Crystal & System & Functional & Remark & Quadrupole coupling C_Q of ⁷¹Ga [MHz] & Field-gradient asymmetry η \\
\hline
amorphous InGaZnO4 (cooled at 3 K/ps) & Ga atom (bonded to 4 O; 2.75 Å from the defect) at interstitial H (charge -1; as H on metal; nearest metals Zn at 1.8 Å, In at 2.0 Å, In at 2.4 Å, Ga at 2.7 Å and Ga at 2.7 Å) & r2SCAN meta-GGA & such values missed their lab check; a learned potential made the glass; usually not the lowest form at this charge & 19.0 & 0.30 \\